[SOGGA] Ti5V3C2N2 [Cm], (010)-oriented surface, 10.2 Å slab (remark: doubtful: differences from other cells or methods may come from unequal k-meshes, smearings or other settings): largest local spin magnetic moment μ_spin = 1.313 μ_B
[TM] Cr2Ag2SbS6 [C2/m], (010) surface, 10.7 Å film: largest local spin magnetic moment μ_spin = 2.754 μ_B
[HSE06+D3] CuC4N2H4Cl2 [C2/m], sheet, 3-layer stack: largest local spin magnetic moment μ_spin = 0.661 μ_B
[GGA-PBEsol] KAgCO3 [Pcca], neutral vacant C site, calculated in a cell of 24 atoms (remark: doubtful: two programs disagree under PBEsol): largest local spin magnetic moment μ_spin = 0.905 μ_B
[GGA-PBEsol] CaMnF6 [C2/m], (100) surface, 3.9 Å film (remark: doubtful: the result may have an error that comes from the set-up or the analysis): largest local spin magnetic moment μ_spin = 2.419 μ_B
[r²SCAN+SOC] LaSmN2 [P4/mmm]: largest local spin magnetic moment μ_spin = 4.929 μ_B, maximum absolute local orbital moment = 0.645 μ_B
[AM05+U] Li2AgMnCl6 [P1]: largest local spin magnetic moment μ_spin = 4.184 μ_B
[LDA+U] K2NiO2 [I4/mmm]: largest local spin magnetic moment μ_spin = 1.365 μ_B
[rVV10+U] Na2UF6 [P-3]: largest local spin magnetic moment μ_spin = 1.655 μ_B
[mBEEF] AgTl2CrCl6 [C2/m], (010)-oriented surface, 13.8 Å slab: largest local spin magnetic moment μ_spin = 2.983 μ_B
[SOGGA] TeI4 [P-1], Se-on-I substitution (1-fold site), 1 out of 24: largest local spin magnetic moment μ_spin = 0.165 μ_B
[r²SCAN+rVV10] Ba2FeBiO6 [Fm-3m], (110)-oriented surface, 5.8 Å slab (remark: not the ground state): largest local spin magnetic moment μ_spin = 2.184 μ_B
[HSE] BaLaNiRuO6 [I-4], (100)-oriented surface, 11.1 Å slab: largest local spin magnetic moment μ_spin = 1.833 μ_B
[HSE] Sr4HfTi3O11 [Pm]: largest local spin magnetic moment μ_spin = 0.683 μ_B
[mTASK] betaII-Li2MnSiO4: largest local spin magnetic moment μ_spin = 4.621 μ_B
[HSE] NiAsO4 [I41md]: largest local spin magnetic moment μ_spin = 1.112 μ_B
[TASK] K2VBr6 [C2/m]: largest local spin magnetic moment μ_spin = 1.277 μ_B
[GGA-PBEsol] Tl2MnCl2Br4 [I4/mmm]: largest local spin magnetic moment μ_spin = 2.792 μ_B
[GGA-PBEsol] gillardite (H6Cu3NiO6Cl2), neutral Ar interstitial, calculated in a cell of 36 atoms: largest local spin magnetic moment μ_spin = 1.549 μ_B
[r²SCAN] CaBi2ZrO6 [R3], neutral Zr on the Bi site (site 2 of 2), calculated in a cell of 30 atoms (remark: doubtful: differences from other cells or methods may come from unequal k-meshes, smearings or other settings): largest local spin magnetic moment μ_spin = 0.201 μ_B
[r²SCAN] Rb2MnCl6 [Fm-3m]: largest local spin magnetic moment μ_spin = 3.010 μ_B
[GGA-PBEsol] Ni2PtF8 [C2/m], (001)-oriented surface, 8.3 Å slab (remark: not the ground state): largest local spin magnetic moment μ_spin = 1.623 μ_B
[GGA-PBEsol] FeNb2O6 [C2/m], (001)-oriented surface, 17.9 Å slab: largest local spin magnetic moment μ_spin = 3.327 μ_B
[optPBE-vdW] TlFeBr3 [Pnma], (001)-oriented surface, 22.6 Å slab: largest local spin magnetic moment μ_spin = 3.449 μ_B
[DD-PBE0] Cs2TeCl4Br2 [I4/mmm], neutral vacant Cs site, calculated in a cell of 36 atoms: largest local spin magnetic moment μ_spin = 0.057 μ_B
[TASK] Rb2NaMnH6 [P-3m1] (remark: doubtful: differences from other cells or methods may come from unequal k-meshes, smearings or other settings): largest local spin magnetic moment μ_spin = 3.746 μ_B
[r²SCAN] Ba3ZrFe2O9 [P-3m1]: largest local spin magnetic moment μ_spin = 3.404 μ_B
[r²SCAN] Ba2CuGe2O7 [P-421m], (100)-oriented surface, 12.7 Å slab: largest local spin magnetic moment μ_spin = 0.682 μ_B
[PBEsol+U] CrBr2 [P42/mnm], (001)-oriented surface, 9.4 Å slab: largest local spin magnetic moment μ_spin = 3.846 μ_B
[HSE03] orthorhombic CuGeO3 [Pmma] (remark: not the ground state): largest local spin magnetic moment μ_spin = 0.750 μ_B
[r²SCAN+rVV10] ilmenite-type ZnGeO3 [R-3], Fe substituting for Zn, 1 in 8: largest local spin magnetic moment μ_spin = 3.555 μ_B
[r²SCAN] NiAgF2 [R-3m], (11-20)-oriented surface, 8.7 Å slab: largest local spin magnetic moment μ_spin = 1.740 μ_B